Within r2SCAN+rVV10, the reaction C2F3O2* + H* → CHF3 + CO2* at a full inhibitor layer of CF3COOH (bound by CF3COOH + NH2* → C2O2F3* + NH3; 3.4 per nm²) on non-crystalline Si3N4 with 4.3 surface NH2 and 4.3 surface NH per square nanometer (1.16 nm² cell) (remark: one patch of a glass that a learned potential made; the slab has a lower form) is found to have a Bader charge of the reacting N atom at the transition state of -1.39 e and a Bader charge of the reacting H atom at the transition state of 0.48 e.
the gas-phase dissociation CF3OCF=CF2 → CF2CFO + CF3 (parent molecule: perfluoro(methyl vinyl ether)) was studied in ωB97M-V//ωB97X-D3(BJ) (remark: not checked against measurements), where its bond dissociation energy at 0 K equals 2.41 eV.